When Mn2AlO5(OH) in Pmn2_1 is calculated with r2SCAN, the shear modulus of elasticity is 145 GPa and the modulus of elasticity in tension is 356 GPa.

When LiSrCuO2 in P4_122 is calculated with r2SCAN, the density is 4.68 g/cm^3, the energy above the convex hull of competing phases is 110 meV atom⁻¹ and the cohesive energy E_c is 4.46 eV/atom.

When Mn2IrO6 in P42/mnm is calculated with r²SCAN+U, the site magnetic moment (max.) is 2.94 μB, the volume magnetization μ_0M is 0.65 T, the magnitude of the spin polarization at the Fermi level is 100 % and the min(E_non-FM) − E_FM is 31 meV per magnetic atom.

We ran PBEsol+DMFT at 600 K, paramagnetic on ZnVN2 in Pna2_1 (double counting: following, bands: pbesol, kelvin: 600) and found that its DMFT spectral gap in the paramagnetic state is 0.0 eV, its mass enhancement m*/m from DFT+DMFT is 1.90, its Sommerfeld coefficient γ per formula unit from DMFT is 26.6 mJ/(mol K²), its largest long-time local moment (z component, paramagnetic DMFT) is 0.70 μB and its largest single-axis instantaneous local moment from dynamical mean-field theory is 1.71 μB.